| formula | case | functional | shortest O(adsorbate)-Co(surface) bond length [angstrom] |
|---|---|---|---|
| BuOH adsorbed on bare Co(0001) | molecular adsorbate, areal density 1.19 nm⁻² | rev-vdW-DF2 | 2.13 |